According to r2SCAN, Ni12Al (R-3) has a largest atomic moment of 0.69 μB, a magnetisation of 0.61 T, a size of the spin polarisation at Fermi level of 64 % and a lead of parallel spins over the best other order of 57 meV per magnetic atom. At the AFQMC on cohesion (with the RPA's size correction) level, Li$_2$CaBeN$_2$ (R$\bar{3}$m, #166) shows a cohesive energy by AFQMC of 3.88 eV per atom and a share of the cohesive energy that comes from correlation of 41 %. At the TASK level, Ra$_2$YPaO$_6$ (P4/mnc, #128) shows a computed excess of the least direct gap over the band gap in TASK of 0.00 eV. According to PBE, LaAsOS$_2$ (P2$_1$/c, #14) has a formation energy of -1.68 eV per atom. In experiments on CsYZnSe3 (Cmcm), the density is 4.864 g/cm³ (orthorhombic, single crystal, 153 K, X-ray density). At the r2SCAN+rVV10 level, CsYZnSe3 (Cmcm) shows a density of 4.90 g/cm³, an energy above competing phases of -27 meV/atom and a cohesive energy of 4.15 eV/atom. At the PBE level, Os$_2$BeSi (Fm$\bar{3}$m, #225) shows a density of 14.47 g/cm³, an energy above competing phases of 0 meV/atom, a cohesive energy of 6.55 eV/atom and a states at Fermi level of 0.54 per eV per atom. According to r2SCAN+rVV10, LiHo(CN$_2$)$_2$ (C2/c, #15) has a density of 4.36 g/cm³. At the r2SCAN level, Yb$_3$PbB (Pm$\bar{3}$m, #221) shows a largest atomic moment of 0.32 μB, a magnetisation of 0.14 T, a size of the spin polarisation at Fermi level of 53 % and a lead of parallel spins over the best other order of 4 meV per magnetic atom. At the HSE06 level, Sc$_3$CNF$_2$ (R3m, #160) shows a computed band gap of 1.19 eV. At the PBE level, Li$_5$Cu$_2$Al (P4mm, #99) shows a formation energy of -0.10 eV per atom. According to r2SCAN, LaMn$_2$C$_2$ (I4/mmm, #139) has a largest atomic moment of 1.71 μB, a magnetisation of 0.57 T, a size of the spin polarisation at Fermi level of 39 % and a lead of parallel spins over the best other order of 25.8 meV per magnetic atom. According to PBE, Rh$_2$MnSi (Fm$\bar{3}$m, #225) has a density of 8.96 g/cm³, an energy above competing phases of 12 meV/atom, a cohesive energy of 5.54 eV/atom and a states at Fermi level of 0.54 per eV per atom. At the r2SCAN level, Fe9Co3Ni4 (Pm-3m) shows a volume of 11.5 Å³ per atom. At the PBE level, SrLaCu2O4 (I-42m) shows a density of 6.34 g/cm³, an energy above competing phases of 76 meV/atom, a cohesive energy of 5.11 eV/atom and a states at Fermi level of 0.17 per eV per atom. At the r2SCAN+U fit to orders level, Cs$_3$Ni$_2$I$_7$ (I4/mmm, #139) (transition: Néel) shows a mean-field Néel temperature by the fit to orders of 430 K, a Curie-Weiss temperature by the fit to orders of -583 K, a magnon bandwidth by the fit to orders of 109 meV and a magnon speed by the fit to orders of 63.2 km/s. According to PBE, LiAl$_2$B$_6$ (R$\bar{3}$m, #166) has a density of 2.77 g/cm³, an energy above competing phases of 21 meV/atom, a cohesive energy of 5.25 eV/atom and a states at Fermi level of 0.17 per eV per atom.